Simulation summary

| compound | symmetry | case | theory | largest principal self-force constant with all other atoms frozen [eV/Å²] | on-site force constant along the intermediate principal axis (all other atoms fixed) [eV/Å²] | lowest eigenvalue of the single-atom Hessian (all other atoms frozen) [eV/Å²] |
|---|---|---|---|---|---|---|
| h-BN | - | C–Mg defect pair (C_B–Mg_B), at the measured lattice, charge +1, C1 symmetry, atom: the defect's C, with 3 N as neighbours | r²SCAN | 73.4 | 55.6 | 21.3 |
| α-Al2O3 | R-3c | Ga–N defect pair (Ga_Al–N_O), charge +3, C1 symmetry, atom: the defect's N, with 2 O and 3 Al as neighbours | r²SCAN | 29.3 | 19.5 | 17.7 |
| 4H-SiC | - | Al–P defect pair (Al_Si–P_Si), 4H polytype, charge 0, C1 symmetry, atom: the defect's P, with 4 C as neighbours | r²SCAN | 33.2 | 29.7 | 29.0 |
| monoclinic HfO2 | P2_1/c | substitutional Li impurity at the Hf site, charge -1, C1 symmetry, atom: the defect's O, with 1 O, 1 Li and 1 Hf as neighbours | r²SCAN | 23.3 | 9.21 | 4.04 |
| diamond-cubic Ge | - | Al–F defect pair (Al_Ge–F_i), at the measured lattice, charge -2, C3v symmetry, atom: the defect's Al, with 1 F and 4 Ge as neighbours | r²SCAN | 13.7 | 12.5 | 12.5 |
| wurtzite GaN | - | Mn–N defect pair (Mn_Ga–N_i), charge -1, Cs symmetry, atom: the defect's N, with 1 N, 2 Ga and 1 Mn as neighbours | r²SCAN | 41.3 | 15.0 | 11.7 |
| wurtzite AlN | P63mc | Ge on Al's site next to interstitial N, charge 0, Cs symmetry, atom: the defect's N, with 1 N, 1 Ge and 3 Al as neighbours | r²SCAN | 48.7 | 24.3 | 4.95 |
| 2H-WSe2 | - | O–H defect pair (O_Se–H_i), 2H polytype, at the measured lattice, charge +1, C3v symmetry, atom: the defect's O, with 1 H and 3 W as neighbours | r²SCAN | 57.9 | 12.4 | 12.2 |
| bixbyite Y2O3 | - | N–Si defect pair (N_O–Si_Y), charge +4, C1 symmetry, atom: the defect's N, with 2 O, 1 Si and 2 Y as neighbours | r²SCAN | 34.5 | 16.1 | 14.5 |